Simulation summary

r2SCAN predicts that Fe3Ta2La (#123) has a logarithmic volume derivative of the magnetic moment of 3.02 and a bulk modulus of elasticity of 114 GPa.